| Formula | Space group | Method | Result |
|---|---|---|---|
| Ca2NiIrO6 | C2/m | r²SCAN+U | Ni spin moment magnitude (with SOC) 1.66 Bohr magnetons; Ir spin moment magnitude (with SOC) 1.05 Bohr magnetons; O spin moment magnitude (with SOC) 0.16 Bohr magnetons |
| PdAsS | Pca21 | r2SCAN | average net Bader charge per Pd atom 0.15 e; average net Bader charge per As atom 0.39 e; average net Bader charge per S atom -0.55 e |
| AgPb2Br5 | C2/c | r²SCAN+rVV10 | silver electric field gradient (Vzz) -2.39 ×10²¹ V/m²; Ag-site field-gradient asymmetry parameter 0.85; lead electric field gradient (Vzz) 7.83 ×10²¹ V/m²; Pb-site field-gradient asymmetry parameter 0.26 |
| LaCoGeSi2 | I4mm | r2SCAN | Ge 4s orbital occupancy per atom 1.3; EF-referenced center of mass of the occupied Ge 4s partial DOS -8.68 eV; Ge 4p orbital occupancy per atom 2.7; EF-referenced center of mass of the occupied Ge 4p partial DOS -3.46 eV; Si 3p orbital occupancy per atom 2.6; EF-referenced center of mass of the occupied Si 3p partial DOS -3.78 eV |
| TlAgTe | Pnma | r²SCAN+rVV10 shifted to the HSE06 gap | refractive index along the a axis at 589 nm 5.24; n (E ∥ b, λ = 589 nm) 5.16; refractive index nc at 589 nm 4.49 |
| MnAgAu2 | Fm-3m | r2SCAN | ⟨V_Bader⟩(Mn) 11.5 Å3; ⟨V_Bader⟩(Ag) 15.6 Å3; ⟨V_Bader⟩(Au) 20.6 Å3 |
| Ca2MnI6 | R-3 | r²SCAN+U+rVV10 | hole effective mass in the ab plane 13 m0; c-axis hole mass mh,c 13 m0 |
| Zr2SeS3 | Pmn21 | r²SCAN+rVV10 shifted to the HSE06 gap | calculated optical absorption onset relative to Eg 0.56 eV; direct absorption onset at α = 10 μm⁻¹ 2.28 eV; direct contribution to the absorption coefficient at 589 nm 1.3 per μm; ideal solar cell efficiency for a 0.5 μm thick absorber with direct absorption only 20.9 % |
| GdPd3As2 | C2/m | r2SCAN | g(EF) 0.43 per eV per atom |
| Y5ZrRh6 | Immm | r2SCAN | width of the energy range where the principal components of Re ε differ in sign 0.00 eV; ⟨ε2^inter⟩ (800–2500 nm) 33 |
| Cs2LiIrCl6 | P-3m1 | r²SCAN+rVV10 | electron effective mass in the ab plane 1.4 m0; electron mass parallel to the c-axis 24 m0 |
| CuMg(SO4)2 | P21/c | HSE06 | calculated Eg (direct) 4.07 eV |